## Sc2IrAl (Fm-3m), Y substituting for Sc, 1 in 16
r²SCAN results
unit cell dimension a: 6.600 angstrom
mean distance between the dopant and its 8 nearest neighbours: 2.940 angstrom
relative change in volume per atom: 1.418 %

## PtBa₂Si (010) (Amm2), t_film = 5.0 Å
HSE06 results
work function Φ: 1.85 eV